crystal	symmetry	system	functional	result
Al1 C3 Hf2 Ta1	R3m, no. 160	neutral V_Al defect, 28-site supercell	GGA-PBEsol	average DOS within approximately ±0.4 eV of the Fermi level 0.342 states/eV per atom
MgCdHg2Se4	P4mm	-	LAK	average DOS within approximately ±0.4 eV of the Fermi level 0.310 states/eV per atom
Pd1 Te1	R-3m, no. 166	As_Te defect, 1 out of 14	rVV10	average DOS within approximately ±0.4 eV of the Fermi level 0.555 states/eV per atom
NbW3Se8	Pmm2	I substituting for Se (site 2 of 4), 1 in 16	LAK	average DOS within approximately ±0.4 eV of the Fermi level 0.254 states/eV per atom
Zr5Ru	P4/mmm	neutral Zr vacancy (site 2 of 3), 24-atom cell	GGA-PBEsol	average DOS within approximately ±0.4 eV of the Fermi level 1.164 states/eV per atom
Nb3Mo9S6As2Se16	Cm	far pair	OFR2	average DOS within approximately ±0.4 eV of the Fermi level 0.450 states/eV per atom
ordered Sr0.5Ca0.5Ag	P4/mmm, no. 123	-	r2SCAN meta-GGA	average DOS within approximately ±0.4 eV of the Fermi level 0.661 states/eV per atom
Al2 In2 N3 P1	Pm, no. 6	C_N defect (site 1 of 3), 1 out of 12	HISS	average DOS within approximately ±0.4 eV of the Fermi level 0.118 states/eV per atom
Nb5 Pd1 Ta2	I4/mmm, no. 139	-	GGA-PBEsol	average DOS within approximately ±0.4 eV of the Fermi level 0.991 states/eV per atom
Al3 Ga3 N5 Sb1	P3m1, no. 156	O_N defect (site 1 of 5), 5% O doping	r2SCAN+rVV10	average DOS within approximately ±0.4 eV of the Fermi level 0.082 states/eV per atom
MgHfZrIn	Pmmm	-	GGA-PBEsol	average DOS within approximately ±0.4 eV of the Fermi level 0.811 states/eV per atom; mixing energy relative to MgZr2In and MgHf2In in the P4/mmm structure -2.996 meV/atom
Ca2 Cu1 O3	Immm, no. 71	Bi_Ca defect, 1 out of 10	HSE06 hybrid DFT	average DOS within approximately ±0.4 eV of the Fermi level 0.132 states/eV per atom